Calculations on lithium metatitanate (Li2TiO3) [C2/m, #12] (C2/m-ordered, unlike-pair fraction 39%) with PBE yield an energy relative to the C2/c order of 222.0 meV/atom.
As measured, Mg0.5Zn0.5O (alloy) has a band gap of 4.5 eV (film, metastable solid solution). With WC, we obtain for MgZnO2 [P3m1, #156] a theoretical band gap of 1.71 eV.
With PET-OMat-S (machine-learned potential), we obtain for MgMnSeTe [Pm, #6] a shear modulus (Hill average) of 29.51 GPa, a Young's modulus (Hill average) of 75.09 GPa, a Poisson's ratio (Hill average) of 0.272, a longitudinal speed of sound in a polycrystal of 4.288 km/s, a transverse speed of sound in a polycrystal of 2.399 km/s and an elastic Debye temperature of 279.0 K.
Calculations on Fe8Co7Ni [P4/mmm, #123] (under biaxial strain of -3% in the (001) plane) with EAM (force field) yield a volume of 11.2 Å³/atom.